Computed values

Q: What does r2SCAN on HSE06 geometries give for a lanthanum-for-zirconium substitution adjacent to an aluminum-for-hafnium substitution in ordered Hf0.5Zr0.5O2 [Pc] (polar orthorhombic phase, Hf and Zr in alternate (001) planes, charge -1, spin 1/2, about C1 symmetry, nucleus: O with 2 Zr at 2.04 to 2.17 Å and 1 Hf at 2.13 Å, 4.57 Å from the atom with the most spin) (remark: this charge is never the stable one)?
A: The ¹⁷O quadrupolar coupling constant CQ is 1.08 MHz and the Voronoi spin population of the atom is 0.042 electrons.

Task: estimate the r2SCAN on HSE06 geometries result for C on O's site next to Zn on Al's site in alpha-Al2O3 [R-3c] (charge +2, spin 1/2, about C1 symmetry, nucleus: O with 3 Al at 1.79 to 1.91 Å, 2.59 Å from the atom with the most spin).
Answer: ¹⁷O quadrupolar coupling constant CQ 2.47 MHz and Voronoi spin population of the atom 0.045 electrons

Q: What does HSE06 give for a tin-for-hafnium substitution adjacent to a sulfur-for-oxygen substitution in m-HfO2 (charge -1, spin 1/2, on the O site with 3 Hf at a mean 2.08 Å, about C1 symmetry, nucleus: O with 3 Hf at 2.07 to 2.12 Å, 5.01 Å from the atom with the most spin) (remark: this charge is never the stable one; the sign means little, as η is near 1)?
A: The ¹⁷O quadrupolar coupling constant CQ is 1.34 MHz and the asymmetry parameter η is 0.97.